First-principles data

CaPdGa₂ (Cmcm, #63) | r2SCAN meta-GGA | enthalpy of formation: -0.70 eV per atom